Computed values

According to GGA-PBEsol, SnSiO4 (Cmmm) (-1.2% biaxial strain in the (010) plane) has a cell volume per atom of 9.7 Å^3/atom.
At the SevenNet-l3i5 (machine-learned potential) level, ordered Mg₀.₅Zn₀.₅O (I4̄2d) shows a cell volume per atom of 12.9 Å^3/atom.
According to GGA-PBEsol, C3 Nb1 Ta1 V1 (C2/m) (C2/m-type order, 56% pairs of dissimilar atoms) has a computed band gap of 0.00 eV.
According to GGA-PBE, As1 Bi2 O8 V1 (I4̄) (biaxially strained by +1.6% in the (110) plane) has a cell volume per atom of 13.4 Å^3/atom.
According to r2SCAN+D3(BJ)-ATM, O4 Ti1 V1 (Imm2) has a DOS within ~0.2 eV of EF of 0.198 states/eV per atom, a spin polarization near the Fermi level of 99.99 % and a largest atomic spin magnetic moment of 0.833 μ_B.
According to rev-vdW-DF2, ZnO (P4/mmm) (-3% biaxial strain in the (001) plane) has a strain energy per atom of 45.56 meV per atom and an average in-plane stress (σxx + σyy)/2 (tensile > 0) of -18.18 GPa.
At the GGA-PBEsol level, Ca3 Pb1 Se1 (Pm3̄m) (1 GPa) shows a cell volume per atom of 31.1 Å^3/atom.
According to PET-OMAD-S (machine-learned potential), In1 Mo3 Te3 (P6₃/m) (-1% [112̄0] uniaxial strain) has a strain energy per atom of 0.193 meV per atom and a longitudinal stress in uniaxial tension (+) or compression (−) of -0.303 GPa.